{"compound": "Ho4Ni10Ga21", "space_group": "C2/m, monoclinic", "method": "DFT (r2SCAN)", "mass density [g/cc]": 8.59, "energy relative to competing phases [meV per atom]": 6, "D(EF) [per eV per atom]": 0.28}
{"compound": "ilmenite-type ZnGeO3", "space_group": "R-3", "system": "interstitial Ca", "method": "r2SCAN, against HSE06's band edges", "ionization energy of the deepest defect level, measured from the nearer band edge [eV]": 0.43}
{"compound": "HfTa3C4", "space_group": "Pm-3m, cubic", "method": "DFT (r2SCAN)", "volume [A^3/atom]": 11.4}
{"compound": "HgIn4Se3", "space_group": "Pmn2_1, orthorhombic", "system": "(210) surface", "method": "DFT (r2SCAN)", "surface energy per unit area [J/m²]": 0.26}